compound, symmetry, system, theory, remark, result, observed
Zr2PbBaO6, Amm2, -, hybrid DFT (HSE06), -, theoretical Eg^dir 5.178 eV, -
AlPd2Si2, P-3m1, -, DFT-PBEsol, -, theoretical band-gap energy 0.00 eV, -
ordered AlP0.5As0.5, P3m1, -, DFT-PBE, -, "lowest zone-centre optic mode frequency (negative when imaginary) 62.60 cm^-1; relative permittivity εr (electronic contribution, averaged over directions) 8.819; static refractive index n(0) averaged over directions 2.970", -
BiFeI, Pmn2_1, -2.25% axial strain in the [001] direction, DFT-PBEsol, -, largest Bi–ligand distance in the first coordination shell 2.659 Å, -
rock-salt CaSe, Fm-3m, -, DFT-PBEsol, -, theoretical Eg^dir 2.842 eV, "smallest direct gap 4.9 eV (NaCl structure, 2 K, at X)"
ScGa3C3, P-6m2, -, DFT-PBEsol, -, heat of formation 0.62 eV/atom, -
half-Heusler SnPtTh, -, -, DFT-PBEsol, doubtful, "relative permittivity εr (electronic contribution, averaged over directions) 25.56; static refractive index n(0) averaged over directions 5.056", -
Ni9Pt2Fe, P4/mmm, -, DFT (r2SCAN), -, net spin moment 0.88 μ_B/atom, -
MgTi, P-6m2, -, DFT-PBEsol, -, volume per atom 18.5 Å^3/atom, -
Sn2NiAu, P3m1, -, PET-OMat-S (machine-learned potential), -, heat of formation -0.22 eV/atom, -
Ni4PtFe3, R-3m, "ε_biax = +2.25% in the (0001) plane, all other strains zero", DFT-PBEsol, -, net spin moment 1.39 μ_B/atom, -
In2AuSb3, P-3m1, -, DFT (LDA), -, N(E) within ~0.2 eV of EF 0.550 states/eV per atom, -